When a surface O atom (bonded to 2 Hf, and to Hf of the adsorbate; 0.6 Å below the adsorbate-free surface's top heavy atom) beside the adsorbed product of the step O-H* + HfCl4 → O-HfCl3* + HCl on OH-terminated m-HfO2(-111) (terminal OH: 2.3 nm⁻², bridging OH: 2.3 nm⁻²) (adsorbate coverage of 0.76 per nm²) is calculated with r²SCAN+rVV10 (remark: the product may have lower forms), the minimum O–Hf bond length is 2.11 Å, the O-Hf bond length (max) is 2.27 Å and the O(surface)-Hf(adsorbate) bond distance is 2.00 Å.